Calculated properties

r2SCAN+U run on LiCr(PO4)F (P-1) finished: theoretical minimum direct band gap = 2.67 eV
HSE06 run on BiInO4 (Cmmm, #65) finished: theoretical minimum direct band gap = 0.73 eV
HSE06 run on KCdAsO4 (Pnma) finished: theoretical minimum direct band gap = 3.76 eV
HSE06 run on BaCuTe3Y (Cmcm, #63) finished: theoretical minimum direct band gap = 1.53 eV, theoretical E_g^SOC = 0.97 eV, theoretical density = 5.91 g/cc, decomposition energy ΔE_d (compound minus competing phases) = -38 meV atom⁻¹
r2SCANh run on Cd3HgMg8S12 (P1, #1) finished: theoretical minimum direct band gap = 3.33 eV, theoretical E_g^SOC = 3.32 eV, theoretical density = 3.29 g/cc, decomposition energy ΔE_d (compound minus competing phases) = 24 meV atom⁻¹
HSE06 run on Sr4SnN4 (P-1) finished: theoretical minimum direct band gap = 1.79 eV, theoretical E_g^SOC = 1.68 eV, theoretical density = 5.04 g/cc
HSE06 run on C2F4O4S (P2_1/c, #14) finished: theoretical minimum direct band gap = 8.50 eV
HSE06 run on Ba4Mn3O10 (Cmce, #64) finished: theoretical minimum direct band gap = 3.70 eV
HSE06 run on Mg4MnO5 (Immm, #71) finished: theoretical minimum direct band gap = 4.22 eV, theoretical density = 4.01 g/cc, decomposition energy ΔE_d (compound minus competing phases) = 20 meV atom⁻¹
HSE06 run on AgCl5Na4 (Immm, #71) finished: theoretical minimum direct band gap = 4.73 eV
HSE06 run on ramsdellite-type titanium dioxide finished: theoretical minimum direct band gap = 4.28 eV, theoretical density = 3.89 g/cc, decomposition energy ΔE_d (compound minus competing phases) = 62 meV atom⁻¹ [experimental value: density = 3.87 g/cm³ (TiO2-R (ramsdellite)); TiO2 (anatase, I41/amd): smallest direct gap = 3.5 eV]
HSE06 run on Ru2Ge3 (P-4c2) finished: theoretical minimum direct band gap = 0.78 eV, theoretical E_g^SOC = 0.78 eV [experimental value: band gap = 0.34 eV (high-temperature, thermal gap), band gap = 0.34 eV (tetragonal high-temperature phase, high-temperature phase, gap derived from resistivity, resistivity vs temperature)]
HSE06 run on B6CdHfMg6O18 (R-3, #148) finished: theoretical minimum direct band gap = 5.61 eV
HSE06 run on ordered ZnSnSb1.5P0.5 (C2, #5) finished: theoretical minimum direct band gap = 0.58 eV, theoretical E_g^SOC = 0.43 eV, theoretical density = 5.44 g/cc, decomposition energy ΔE_d (compound minus competing phases) = 23 meV atom⁻¹
HSE06 run on scandium pyrogermanate (Sc2Ge2O7) (P-1, #2) finished: theoretical minimum direct band gap = 5.89 eV
HSE06 run on zinc-blende beryllium sulfide finished: theoretical minimum direct band gap = 6.81 eV, theoretical density = 2.38 g/cc, decomposition energy ΔE_d (compound minus competing phases) = -1197 meV atom⁻¹ [experimental value: density = 2.37 g/cm³ (cubic, theoretical density)]